Simulation summary

Q: What does DFT (r2SCAN) give for the La-Cu-In compound LaCu$_2$In [Pmma, orthorhombic]?
A: The per-atom electron population of the occupied In(5s) states is 1.2, the DOS-weighted average of E − E$_F$ over occupied In 5s states is -5.64 eV, the per-atom electron population of the occupied In(5p) states is 2.2 and the DOS-weighted average of E − E$_F$ over occupied In 5p states is -2.13 eV.